[LDA] (101)-oriented ordered ScIn₀.₈Ga₀.₂ surface in P4/mmm, #123, t_film = 9.4 Å: work function φ = 3.34 eV
[r²SCAN] (112̄0)-oriented NiRhBa₂ surface in R3m, #160, t_film = 6.4 Å: work function φ = 2.26 eV